Computed values

At the r²SCAN level, ZnH4As2O8 in #122 shows a calculated minimum vertical gap between the valence and conduction bands of 4.34 eV.
According to HSE, Pt4BaP6 in #148 has a calculated minimum vertical gap between the valence and conduction bands of 1.59 eV and a calculated electronic band gap Eg with SOC included of 1.39 eV.
According to HSE, AlReSi in #129 has a calculated minimum vertical gap between the valence and conduction bands of 1.65 eV.
At the optB86b-vdW level, Bi2PbO4 in #139 shows a calculated minimum vertical gap between the valence and conduction bands of 0.48 eV.
Experiment gives CdS (greenockite, P63mc) a band gap of 2.4 eV. Experiment gives CdS (wurtzite, zincblende) a density of 4.82 g/cm³ (300 K). At the HSEsol level, rock-salt CdS in Fm-3m shows a calculated minimum vertical gap between the valence and conduction bands of 2.91 eV, a density of 6.13 g/cm^3 and a ΔE vs. competing phases of 103 meV per atom.
According to HSE, VBO4 in I-4 has a calculated minimum vertical gap between the valence and conduction bands of 4.55 eV.
At the HSE level, Mo2RuTe4 in #2 shows a calculated minimum vertical gap between the valence and conduction bands of 0.44 eV and a calculated electronic band gap Eg with SOC included of 0.20 eV.
At the HSE level, Mg3BSb3 in P63/m shows a calculated minimum vertical gap between the valence and conduction bands of 1.98 eV and a calculated electronic band gap Eg with SOC included of 1.29 eV.